First-principles data

When Al(CH3CH(CH2)CH3)2(dmap) adsorbed on Al-terminated Ni2Al3(10-11) (dmap: 1-dimethylamino-2-propoxide) is calculated with detailed balance with unit sticking on rev-vdW-DF2 (remark: this method missed its lab check on binding energies), the log10 of the desorption rate constant in s⁻¹ (200 °C) is -1.2, the log10 of the desorption rate constant in s⁻¹ (300 °C) is 2.4 and the log10 of the desorption rate constant in s⁻¹ (400 °C) is 4.9.